Simulation summary

compound; case; theory; remark; C_Q(¹⁷O) [MHz]
amorphous InGaZnO4 (a-InGaZnO4); "O atom (bonded to 2 In and 1 Ga; 3.31 Å from the defect) at an O vacancy holding one H (charge -1; as H on metal; the missing O was bonded to 2 In and 1 Zn; nearest metals In at 1.9 Å, Zn at 2.2 Å, In at 2.2 Å, Ga at 3.3 Å and Ga at 3.6 Å)"; LAK on r2SCAN geometries; "such values missed their lab check; a learned potential made the glass; it may ionize in a larger cell; metals trap two of the electrons, and in HSE06 such forms are almost never as stable as charge +1; includes a lasting rearrangement of the glass"; 3.16